| Formula | Space group | Case | Theory | Result |
|---|---|---|---|---|
| BaC₂O₂N₂ | R-3c | at 300 K | DFT (r2SCAN) | lattice thermal conductivity 1.4 W/(m K); isotopically pure lattice thermal conductivity 1.4 W/(m K); lattice thermal conductivity in 100 nm grains 1.2 W/(m K); lattice thermal diffusivity 0.86 mm²/s; isochoric heat capacity 1.65 MJ/(m³ K); heat capacity weighted anharmonic linewidth percent of frequency 3.7 |
| RbMo(SO₄)₂ | P-3 | at 300 K | r²SCAN+U | median speed (heat carriers along the best direction) 1.8 km/s; median lifetime (heat carriers along the best direction) 2.2 ps |
| CuNbO₃ | C2/m | - | DFT (r2SCAN) | electron Frohlich coupling 3.31; electron polaron binding 241 meV; mean longitudinal polar phonon 71 meV |
| Ba₃Bi₂(PO₄)₄ | C2/c | - | DFT (r2SCAN) | highest polar longitudinal frequency 1183 cm-1 |
| SrLu₂O₄ | Pnma | at 300 K | DFT (r2SCAN) | median speed (heat carriers along the worst direction) 2.0 km/s; median lifetime (heat carriers along the worst direction) 21 ps |
| zinc-blende BeS | - | at 300 K | DFT (r2SCAN) | lattice thermal conductivity 150 W/(m K); isotopically pure lattice thermal conductivity 160 W/(m K); lattice thermal conductivity in 100 nm grains 57 W/(m K); lattice thermal diffusivity 72 mm²/s; isochoric heat capacity 2.08 MJ/(m³ K); heat capacity weighted anharmonic linewidth percent of frequency 0.31 |
| BaSrCaSeO₆ | F-43m | holes | r²SCAN+SOC | Seebeck coefficient at 300 K (doping 1e+18 per cm³) 753 μV/K; Seebeck coefficient at 300 K (doping 1e+19 per cm³) 555 μV/K; Seebeck coefficient at 300 K (doping 1e+20 per cm³) 358 μV/K; Seebeck coefficient at 300 K (doping 1e+21 per cm³) 173 μV/K |
| CaBi₂O₆ | P-31m | electrons | HSE06+SOC | Seebeck coefficient at 300 K (doping 1e+18 per cm³) -370 μV/K; Seebeck coefficient at 300 K (doping 1e+19 per cm³) -183 μV/K; Seebeck coefficient at 300 K (doping 1e+20 per cm³) -55 μV/K |